r2SCAN meta-GGA gives a (100)-oriented surface of tetragonal Ag₂AlBSe₄ in #82 (8.6 Å film) (remark: doubtful: it includes the strain energy of another functional's geometry) a surface energy of 0.66 J m⁻². DFT (PBEsol) predicts that a (110)-oriented surface of tetragonal Sc₃AuAl₂ in #123 (12.0 Å film) has a surface energy of 1.42 J m⁻².